Computed values

We ran ωB97M-V/SMD//B3LYP-D4 on the second intermediate of Ge-O bond breaking in the aqueous etching of GeO₂ by H₂SO₄ (modeled with the Ge(OH)₃-OGe(OH)₃ cluster) (3 further explicit waters, etchant at 1 mol/L, its parts already together, associative path; at this point: adduct) and found that its WBI of the Ge–O bond to the leaving group is 0.45, its IAO partial charge of the central Ge is 1.76 e and its intrinsic atomic orbital (IAO) charge of the departing oxygen is -0.79 e.

When substitutional Te on the Sb sublattice at an anti-phase boundary on (110) in gallium antimonide (GaSb) (F-43m) (charge +1) is calculated with PBEsol on rescaled r²SCAN geometries (VASP) (remark: not checked against measurements), the E_seg at the site nearest the fault plane, negative for binding is 0.207 eV and the ΔE_seg (most favorable site near the fault, negative = segregation favored) is -0.022 eV.

When a single gas-phase pair of neutral Na and Al atoms (lowest electronic state found, spin-unrestricted) is calculated with scalar-relativistic ωB97M-V (remark: unlike r2SCAN's), the Nα − Nβ at R = 2.4 Å is 0.00 and the Nα − Nβ at R = 2.6 Å is 0.00.

We ran CCSD(T)//ωB97X-D3(BJ) on the gas-phase dissociative electron attachment e⁻ + TeMeCl → TeCl⁻ + CH3 (remark: not checked against measurements) and found that its 0 K thermochemical limit for the reaction is -0.11 eV.

We ran LDA on rescaled PBEsol geometries on the triangular-microfaceted close-packed step (B step) between N-terminated (111) terraces of titanium nitride (TiN) (Fm-3m) (unreconstructed, one layer high, from the vicinal (332) surface with terraces 13.8 Å wide, lowest-energy edge termination in PBEsol at midway chemical potentials, whose least coordinated atom is N with 3 neighbours, with 0.67 fewer N atoms per period than the crystal and its terraces would have) (remark: such dipoles came out smaller than the few measured ones) and found that its step dipole moment per repeat unit (positive when it reduces the work function) is 1.546 D.

We ran ωB97M(2)//PBE0-D3(BJ) on the gas-phase reaction GaBr3 + H2S → GaBr2(SH) + HBr (remark: not checked against measurements; the saddle lies below the separated products; the barrier from the reactants' complex may be much higher) and found that its ΔH‡ (298 K), one step, relative to separated reactants is 28.2 kJ/mol.

When a Zn atom (bonded to 4 O; 3.62 Å from the defect) at interstitial H (charge +1; as a hydroxyl; nearest metals Zn at 2.4 Å, In at 2.5 Å, In at 2.7 Å, Ga at 3.0 Å and In at 3.0 Å) in non-crystalline In–Ga–Zn oxide with [In]:[Ga]:[Zn] = 3:1:2 is calculated with r2SCAN meta-GGA (remark: such values missed their lab check; a learned potential made the glass), the ⁶⁷Zn quadrupole coupling C_Q (eQV_zz/h) is 21.8 MHz and the asymmetry ηQ of the quadrupole coupling tensor is 0.65.

When a Zn atom (bonded to 4 O; 3.86 Å from the defect) at interstitial H (charge +1; as a hydroxyl; nearest metals Ga at 2.5 Å, Zn at 2.5 Å, Zn at 2.5 Å, Zn at 2.6 Å and Zn at 2.9 Å) in non-crystalline In–Ga–Zn oxide with [In]:[Ga]:[Zn] = 1:1:4 is calculated with HSE06 on r²SCAN geometries (remark: such values missed their lab check; a learned potential made the glass), the ⁶⁷Zn quadrupole coupling C_Q (eQV_zz/h) is 16.7 MHz.

When the complexation of [PtCl(OH)₃(H₂O)₂] by Cl⁻ in water that consumes H⁺ and yields [PtCl₂(OH)₂(H₂O)₂] plus H₂O is calculated with ωB97M-V/SMD//B3LYP-D4 with no outer waters and a literature proton hydration energy (remark: not checked against measurements, and ωB97M-V/SMD's mean absolute error on binding constants is 8.1 log units), the logarithm of the equilibrium constant (log_10 K) at 25 °C is 11.0 and the standard reaction Gibbs energy at 25 °C is -62.9 kJ/mol.

We ran HSE06 hybrid DFT on interstitial F in a stack of amorphous SiO₂ between Ru(0001) electrodes with 1.1 more O per nm² (3.5 Å inside the electrode from interface 2, 10.5×10¹³ per cm²) (remark: one site in one model; run without spin) and found that its Bader charge on F is -0.71 e.

We ran r²SCAN with half a core hole on an O atom (neighbours Zn at 1.89 Å (which has 4 O), In at 2.05 Å (6 O), In at 2.12 Å (6 O)) in non-crystalline In–Ga–Zn oxide with [In]:[Ga]:[Zn] = 2:2:1 (defect-free, quenched sample 3, 1 eV broadening, energy scale calibrated to ZnO's measured peak) (remark: such values missed their lab check; a learned potential made the glass) and found that its oxygen K-edge photoabsorption onset (defined by σ reaching 0.25 Mb) is 531.50 eV, its centroid energy of the O K-edge absorption spectrum between 528 and 548 eV is 538.74 eV, its X-ray absorption peak energy Ep (O K edge, 1st of 3 peaks) is 533.1 eV, its energy of the 2nd of 3 maxima in the oxygen K-edge X-ray absorption spectrum is 539.7 eV and its energy of the 3rd of 3 peaks in the O K-edge XAS spectrum is 543.0 eV.

We ran r2SCAN meta-GGA on migration of the O interstitial in beta-silicon nitride (P6₃/m) (path: the lowest for long-range travel along one line, charge -2) (remark: a rival form or path lies close; not checked against measurements) and found that its pressure derivative of the migration barrier, dE_m/dP is -2.2 Å^3, its rate of change of the diffusion barrier with equibiaxial tensile strain in the (001) plane is 107 meV/%, its min. dE_m/dε over orientations (uniaxial stress ∥ [100], tensile ε > 0) is -17 meV/% and its highest change in migration barrier per unit tensile strain over all orientations, uniaxial stress along [100] is 63 meV/%.